Simulation summary

SnPTe3 (P21/c) by MACE-MPA-0 (machine-learned potential) (remark: without LO-TO splitting) → highest Γ-point phonon frequency 371 cm⁻¹
selenium (P3₁21) by PBE+D4+SOC (remark: without LO-TO splitting) → highest Γ-point phonon frequency 201 cm⁻¹ [experimental value: Se (trigonal selenium, P3121): highest zone-centre phonon = 237 cm⁻¹ (single crystal, A1, Raman)]